DFT results

We ran v2-sregTM on cadmium oxide [R3m] and found that its calculated energy gap between occupied and unoccupied states is 0.000 eV.